Calculated properties

formula & symmetry & case & functional & remark & result \\
\hline
Rb3As (trirubidium arsenide) & P63/mmc, No. 194 & (10-10) slab & r2SCAN+rVV10 & may be polar & surface energy 0.39 J/m² \\
V8ZnCa7O16 (13-1) surface & C2/m, No. 12 & - & r2SCAN & may be polar & surface energy 1.08 J/m² \\
K3Nb(O2)4 (potassium tetraperoxoniobate(V)) & I-42m, No. 121 & - & HSE06 & - & volume 15.6 Å³ per atom \\
PtTi2N & Cmcm, No. 63 & - & PBEsol & - & calculated band gap 0.00 eV \\